Simulation summary

compound & symmetry & system & method & total magnetic moment per atom [μB/atom] \\
\hline
FeGaInMn & Pmmm & under biaxial strain of -2% in the (010) plane & PBEsol & 1.2 \\
F$_{6}$LiMoTl & P312 & - & mTASK & 0.2 \\
YMnCo$_4$ & F$\bar{4}$3m & - & HSE06 & 1.7 \\
Cs2MoOBr5 & I4mm & on the lattice of Cs2MoOCl5 & LDA & 0.1 \\